Computed values

## MgCdZnSe3 (Imm2), Ga substituting for Zn, 1 in 5
r²SCAN results
cell parameter a: 4.199 Å
cell length b: 4.201 Å
unit-cell edge length c: 17.85 Å
average distance from the impurity site to the 4 nearest atoms: 2.582 Å
change in cell volume per atom: 1.466 %

## CaNb3O6 (Immm), Zr substituting for Nb (6-fold site), 1 in 12
r²SCAN results
cell parameter a: 6.696 Å
cell length b: 7.118 Å
unit-cell edge length c: 10.28 Å
average distance from the impurity site to the 6 nearest atoms: 2.132 Å
change in cell volume per atom: 0.760 %